InGa3Te3Se (P3m1) | r²SCAN+D3(BJ) | formation energy -0.5 eV/atom